With r2SCAN+rVV10, we obtain for one Al atom on free-standing pristine graphene, at 6% biaxial tension (adsorbed state, relaxed) (remark: the spin state depends on the k-mesh) a local magnetic moment on the Al atom from Hirshfeld partitioning of 0.00 μB and a net magnetic moment (spin) of 0 μB.